According to r2SCAN, the (100) face of Ca4 Fe1 O5 in I4/m, #87 (11.0 Å film) has an electron affinity of 1.03 eV.
According to HISS+SOC, a two-dimensional (2D) nanosheet of Hf2 S3 Te1 in Pm, #6 (1 layer) (remark: doubtful: this k-mesh is coarse for a metal) has an electron affinity of 4.81 eV.
According to HSE06, the (110) face of Ag1 Cl6 Cs2 Ir1 in Fm-3m, #225 (14.2 Å film) has an electron affinity of 4.56 eV.
At the HISS level, the (010) surface of In4AlN5 in Cm (6.9 Å film) shows an electron affinity of 4.05 eV.
At the r2SCAN level, the (10-10) surface of Na2ThF6 in P321 (10.4 Å film) shows an electron affinity of 1.11 eV.
According to HSE06, a (10-10) thin film of Pb1 S2 Sn1 (about 8 Å thick ({211} on the underlying cubic axes)) has an electron affinity of 3.83 eV.
At the EV93 level, the (100) face of Sb1 Sr2 in I4/mmm, #139 (4.9 Å film) shows an electron affinity of 1.97 eV.
According to N12, the (100) face of As1 Ca2 H1 in P4/nmm, #129 (8.7 Å film) has an electron affinity of 1.49 eV.
According to HLE17, a two-dimensional (2D) nanosheet of S1 Sb4 Te5 in Cm, #8 (3 layers) (remark: doubtful) has an electron affinity of 5.17 eV.
According to LDA, a sheet of PbAt2 in P63mc (1 layer) has an electron affinity of 4.23 eV.
At the r2SCAN level, the (010) face of Ag2 Se1 in Pnma, #62 (9.6 Å film) shows an electron affinity of 4.37 eV.
At the r2SCAN+rVV10 level, a two-dimensional (2D) nanosheet of Cr1 F6 Ge2 in P-1, #2 (2 layers) shows an electron affinity of 2.49 eV.
At the TASK level, the (11-20) face of Cd2 Pb2 Se5 Sn1 in R-3m, #166 (6.3 Å film) shows an electron affinity of 3.78 eV.
According to HISS, the (0001) face of Ba3 C3 N3 Rh1 in P63/m, #176 (5.7 Å film) has an electron affinity of 1.40 eV.
At the r2SCAN level, the (11-20) face of In1 Ir2 O6 in P-31m, #162 (5.1 Å film) shows an electron affinity of 5.62 eV.
At the HISS level, the (100) face of Al2 As3 Ga1 in Pmn21, #31 (8.0 Å film) shows an electron affinity of 3.97 eV.